Calculated properties

A random mixed crystal of Cu2ZnSn0.75Ge0.25S4 [I-4] was studied in HSE06, where its theoretical energy gap equals 1.4 eV.

Within HSE06, a random mixed crystal of Sr3V0.5P1.5O8 [R-3m] is found to have a theoretical energy gap of 5.5 eV.